Calculated properties

With EAM (force field), we obtain for the (001) surface plane of Pt8PdAl2 (space group C2/m) (thickness t = 17.8 Å) a surface energy γ of 2.03 J m⁻².